formula & case & theory & remark & result \\
\hline
α-cristobalite SiO$_2$(101) slab bearing 4.9 single silanols (≡Si-OH) per square nanometer of surface & band of the O-H stretch of OH bonded to Hf (the higher in wavenumber of 2 such; one mode per cell) at the reacting site after the step Hf-O-H* + SiH3(NiPr2) → Hf-O-SiH3* + HNiPr2 (earlier: HfCl4 binds at O-H and loses Cl as HCl, then H2O replaces the grafted group's Cl with OH, releasing HCl (three times)), cell area 1.6 nm² & PBEsol & such values missed their lab check in r2SCAN+rVV10; the product may have lower forms & harmonic frequency 3753 cm^-1 \\
β-Si$_3$N$_4$(0001) with surface densities of 6.0 nm⁻² for NH$_2$ and 6.0 nm⁻² for NH & band of the N-H stretch of weakly hydrogen-bonded NH bonded to two Si (one mode per cell) at the reacting site before the step N-H* + SiMe3Cl → N-SiMe2Cl* + CH4, cell area 1.5 nm² & r2SCAN+rVV10 & such values missed their lab check in r2SCAN+rVV10 & harmonic frequency 3395 cm^-1; harmonic wavenumber with deuterium substituted for hydrogen 2480 cm^-1 \\
Si(001)-2×1 with all other surface sites capped by H & band of the bend of CH bonded to C and Si (the highest in wavenumber of 3 such; one mode per cell) at the reacting site after the step C2H2(g) → C2H2* (at the two atoms of one dimer (bare Si and bare Si)), cell area 2.4 nm² & PBEsol & the product may have lower forms & harmonic frequency 1194 cm^-1 \\